DFT results

At the SevenNet-0 (machine-learned potential) level, Zn substituting for Bi in BiGaO3 in Pcca (1 in 8) shows a substitution energy of 0.74 eV.
According to r²SCAN, Ga_B in cubic Pd5Cu5B2 in F-43m (substituted fraction x = 1/4) has a substitution energy of -0.06 eV.
At the MACE-MPA-0 (machine-learned potential) level, Pb substituting for In in Ag3In in C2/m (1 in 8) shows a substitution energy of 0.54 eV.
According to SevenNet-l3i5 (machine-learned potential), Si_Al (next to 3 P and 1 Sb) in rhombohedral ordered AlP0.2As0.2Sb0.6 in R3m (substituted fraction x = 1/20) has a substitution energy of 1.43 eV.
At the GGA-PBEsol level, In_Sn (site 2 of 5) in monoclinic Sn5Ge8Si in Cm (substituted fraction x = 1/15) shows a substitution energy of 0.32 eV.
At the vdW-DF2 level, Lu_La in tetragonal LaTi2Rh2 in I4/mmm (substituted fraction x = 1/5) (remark: doubtful: it includes the strain energy of another functional's geometry) shows a substitution energy of 0.32 eV.
At the r²SCAN level, Te_Se in tetragonal LiAgGa2Se4 in I-4 (substituted fraction x = 1/20) shows a substitution energy of 0.62 eV.
According to BEEF-vdW, Te substituting for As (site 6 of 6) in Ga4PAs3 in Cm (1 in 12) (remark: doubtful: it includes the strain energy of another functional's geometry) has a substitution energy of 0.94 eV.
At the BEEF-vdW level, Mo_Ti (site 2 of 3) in trigonal Ti3WAl2C2 in P3m1 (substituted fraction x = 1/12) (remark: doubtful: it includes the strain energy of another functional's geometry) shows a substitution energy of 0.78 eV.
According to r²SCAN, Fe_Cr (8-fold site) in tetragonal Mo4Cr3 in I4/mmm (substituted fraction x = 1/15) has a substitution energy of 0.27 eV.
At the PET-OMat-S (machine-learned potential) level, Br substituting for Se in Cd2SSe in P-4m2 (1 in 8) shows a substitution energy of 0.03 eV.
According to LDA, Ca_Ti in hexagonal titanium diboride (substituted fraction x = 1/8) (remark: doubtful: it includes the strain energy of another functional's geometry) has a substitution energy of 4.16 eV.
According to GGA-PBEsol, Sn_Ga (next to 1 N) in trigonal Ga7AlN5As3 in P3m1 (substituted fraction x = 1/14) has a substitution energy of 1.96 eV.
At the OFR2 level, Y_Ti in rock-salt titanium nitride (substituted fraction x = 1/16) (remark: doubtful) shows a substitution energy of 1.34 eV.
According to r²SCAN, Se_Ti in ramsdellite-type titanium dioxide (substituted fraction x = 1/8) has a substitution energy of 8.45 eV.
At the SevenNet-l3i5+D3(BJ) (machine-learned potential) level, S_F in rhombohedral LiF2H in R-3m (substituted fraction x = 1/16) shows a substitution energy of 5.63 eV.
At the rVV10 level, Sb_Pt (site 1 of 2) in monoclinic SnPt3Se8 in C2/m (substituted fraction x = 1/6) (remark: doubtful: it relaxed to a cell whose proportions differ from the given one's by over 8%) shows a substitution energy of 0.92 eV.
According to r2SCAN+SOC, Ag_Au in tetragonal La2AuGa7 in P-4m2 (substituted fraction x = 1/4) has a substitution energy of 0.72 eV.
At the r2SCAN+D3(BJ) level, Ge_Sb in rhombohedral Nb2CSb in R-3m (substituted fraction x = 1/13) (remark: doubtful) shows a substitution energy of 0.14 eV.
According to r2SCAN+SOC, Ga substituting for Zn (site 1 of 2) in MgTiRh4Zn2 in P4/mmm (1 in 8) has a substitution energy of -1.04 eV.
At the HSE06+D3(BJ) level, As_Se (site 3 of 3) in trigonal Zr2TiSe3Te3 in P3m1 (substituted fraction x = 1/12) shows a substitution energy of 1.78 eV.
According to r²SCAN, Se_N in rhombohedral Zr3TiN in R-3m (substituted fraction x = 1/7) has a substitution energy of 3.06 eV.
According to SCAN+rVV10, Se substituting for N in Ti3InN in R-3m (1 in 7) (remark: doubtful: it includes the strain energy of another functional's geometry) has a substitution energy of 3.79 eV.
According to MACE-MPA-0 (machine-learned potential), P_N in orthorhombic Hf4BN2 in Cmcm (substituted fraction x = 1/12) has a substitution energy of 2.17 eV.